1. CsNi3Ge3Si in R-3m, no spin: r²SCAN+rVV10 average volume per atom 18.9 A^3/atom
2. Mg2Ta2V2O9 in P-3c1, ion: Cu, by: interstitial, directions: 1: r²SCAN (on a learned potential's structures, which DFT didn't relax again where its forces were small, with any size correction from that potential's own relaxations) interstitial Cu migration barrier along the lowest-energy path 1.94 eV
3. (331)-oriented PdPtIn2 surface in #225: r²SCAN+rVV10 surface formation energy 1.21 J m-2
4. Cs3BiSe4 in #14: r²SCAN+rVV10 theoretical density 4.98 g/cc, ΔE vs. competing phases 33 meV per atom, energy of cohesion 2.98 eV per atom
5. Tl2ThTe3 in #12: r²SCAN+rVV10 average volume per atom 36.9 A^3/atom
6. Mg3Ga2Te4O18 in P321: HSE06 hybrid DFT calculated E_g 3.94 eV
7. PdAl2F8 in #12: r2SCAN meta-GGA theoretical density 3.64 g/cc, ΔE vs. competing phases 48 meV per atom, energy of cohesion 4.82 eV per atom
8. BiInS in C2/m, (100) surface: r²SCAN+rVV10 surface formation energy 0.18 J m-2
9. ZrAs2O7 (zirconium pyroarsenate) in #2, (010) surface: r2SCAN meta-GGA ionization potential (IP) 8.42 eV
10. YBi3Mg10O16 in P1: r2SCAN meta-GGA calculated E_g 1.33 eV
11. (001)-oriented Ta2W4PdAu surface in #51: r2SCAN meta-GGA work function 4.99 eV
12. Ba3SnO in #194: r²SCAN+rVV10 total magnetic moment per atom 0.00 μ_B/atom
13. delafossite CuInO2 in R-3m: HSE06 hybrid DFT calculated E_g 1.71 eV
14. CaCoSc2SbI4 in #160: r²SCANh calculated E_g^dir 1.65 eV, calculated band gap including spin-orbit coupling 1.37 eV, theoretical density 4.67 g/cc, ΔE vs. competing phases 39 meV per atom
15. InAl2Sb3 in #36, H interstitial: the study of a defect (r²SCAN+rVV10, against HSE06's band edges) defect formation energy for a midgap Fermi level, minimized over the allowed atomic chemical potentials 1.61 eV
16. TiNbMoN3 in #161: r2SCAN meta-GGA calculated E_g 0.00 eV
17. Al3(NH)(NH2)N2 in P21: r2SCAN meta-GGA total magnetic moment per atom 0.00 μ_B/atom
18. KHf2N3 in #194: r2SCAN meta-GGA calculated E_g 2.15 eV
19. Y2ZrO5 in Cmcm: HSE06 hybrid DFT calculated E_g^dir 5.95 eV
20. Na6Ba2SrTe6 in #62: r²SCAN+rVV10 average volume per atom 34.5 A^3/atom
21. Gd2IrTe in #11: r²SCAN+rVV10 G 34 GPa, Young's modulus E 89 GPa
22. MgZn2N2 in #164: HSE06 hybrid DFT calculated E_g 1.46 eV
23. Ba12Zn11PdZr2S28 in P1: HSEsol E_form -1.65 eV per atom
24. Y3ZrN4 in #65: r²SCAN+rVV10 crystal elongation from the Wulff construction 1.02, flatness of the Wulff polyhedron 1, average surface energy γ_avg of the Wulff particle 1.45 J m-2, formation energy of a 5-nanometer particle -1.863 eV per atom, Wulff shape sphericity Ψ 0.81
25. (100)-oriented Ir4Si3As2Te3 surface in #2: r²SCAN+rVV10 surface formation energy 1.09 J m-2
26. (12-32)-oriented TaNb2Re3 surface in #164: r2SCAN meta-GGA surface formation energy 3.45 J m-2
27. (11-20)-oriented Ra2CeOsO6 surface in #194: r2SCAN meta-GGA (remark: with the H2O split) cation-site H2O adsorption energy -2.40 eV
28. CaLaAsTe in #123: GGA-PBEsol bulk modulus 55 GPa
29. USc6C6 in R-3: r2SCAN meta-GGA total magnetic moment per atom 0.00 μ_B/atom
30. Ni5ZnIn2N2 in #139: revTPSS theoretical density 8.73 g/cc, density of states at the Fermi energy 0.50 per eV per atom
31. ThCu2Ge2 in #139: r2SCAN meta-GGA total magnetic moment per atom 0.00 μ_B/atom
32. CsNaF2 in #62: r²SCAN+rVV10 theoretical density 4.36 g/cc, ΔE vs. competing phases 36 meV per atom, energy of cohesion 3.84 eV per atom